Calculated properties

In5AlN6 [P31m], (10-10) surface, 15.6 Å film / PW91 / theoretical minimum direct energy gap: 0.583 eV
HfTi₂VO₈ [No. 6], neutral vacant oxygen site (site 6 of 8), 24-atom simulation cell, with respect to the elemental phases / DFT-PBEsol / defect formation enthalpy ΔHf: 6.0 eV
GeSi₇ [No. 42] / optB88-vdW / theoretical energy band gap: 0.7 eV
Pb₆S₅Se [No. 10] / DFT-PBE (remark: doubtful) / hole effective mass (harmonic mean over directions): 0.140 m_0